Crystal  Space group  System  Functional  Remark  Result
AlGaP2Te4Se4  P1  -  HSE06 hybrid DFT  -  computed band gap E<sub>g</sub> 1.47 eV
cotunnite HfO<sub>2</sub>  -  Hf-site Ag, 1 in 8  HSE06 hybrid DFT  -  substitution energy 14.00 eV
Zn<sub>2</sub>CdMg<sub>3</sub>S<sub>6</sub>  Cm  neutral Zn-on-Mg antisite defect (site 3 of 3), 36-atom cell  r²SCAN+D3(BJ)-ATM  -  computed width of the largest electronic gap close to E<sub>F</sub> 2.738 eV; computed ε(lowest unoccupied) − ε(highest occupied) 2.738 eV
Ir<sub>4</sub>TiLa<sub>2</sub>P<sub>3</sub>  P-4m2  neutral La-on-Ir antisite defect (site 3 of 3), 30-atom cell  GGA-PBEsol  -  near-Fermi-level density of states (DOS, window half-width ≈ 0.4 eV) 0.625 states/eV per atom
SrAg5  F-43m  Zr substituting for Sr, 1 in 4  LAK  doubtful: it includes the strain energy of another functional's geometry  substitution energy 2.05 eV
V3Ni4Si4  Immm  neutral Ni vacancy, 33-atom cell, from the pure elements  MACE-MPA-0 (machine-learned potential)  -  ΔE<sub>f</sub> 1.42 eV
NiMn<sub>2</sub>Cr  P4/mmm  -  PET-OMat-S (machine-learned potential)  -  incompressibility 70 GPa
Y<sub>2</sub>MgN  P6<sub>3</sub>/mmc  neutral Mg vacancy, 32-atom cell, from the pure elements  r²SCAN-L  doubtful: it includes the strain energy of another functional's geometry  ΔE<sub>f</sub> 1.29 eV
Ga<sub>3</sub>Zr<sub>5</sub>O  P6<sub>3</sub>/mcm  Zr-site Sn (17-fold site), 1 in 20  r²SCAN+SOC  doubtful: it includes the strain energy of another functional's geometry  substitution energy 1.93 eV
ordered Sr<sub>0.5</sub>Ca<sub>0.5</sub>ZnSn  P3m1  (11-20) face, 7.0 Å film  GGA-PBEsol  -  specific surface energy 0.85 J m-2
MoSi<sub>3</sub>C<sub>4</sub>  Pmm2  neutral Si vacancy (site 2 of 2), 32-atom cell  MS-PBEl  -  near-Fermi-level density of states (DOS, window half-width ≈ 0.4 eV) 0.364 states/eV per atom
TiSe  -  (11-20)-oriented slab, about 8 Å thick, with Te for the outermost Se  MS1  -  E<sub>vac</sub> − E<sub>F</sub> 3.97 eV
AuK<sub>5</sub>O<sub>2</sub>Te  P4/mmm  Au-site Pb, 1 in 4  r2SCAN meta-GGA  -  computed width of the largest electronic gap close to E<sub>F</sub> 0.753 eV; computed ε(lowest unoccupied) − ε(highest occupied) 0.753 eV
InMgLi<sub>2</sub>  Fm-3m  (110) face, 9.4 Å film  r2SCAN meta-GGA  -  near-Fermi-level density of states (DOS, window half-width ≈ 0.2 eV) 0.425 states/eV per atom
In3Ga5As8  R3m  neutral As vacancy (site 3 of 8), 48-atom cell, from the pure elements  GGA-PBEsol  doubtful: the cells may differ in a second way, such as a distortion that only some of them made, so their differences needn't come from the stated change  ΔE<sub>f</sub> 3.03 eV
NiCu2Al  R3m  (11-20) surface, 3.9 Å film  DFT-LDA  -  E<sub>vac</sub> − E<sub>F</sub> 4.48 eV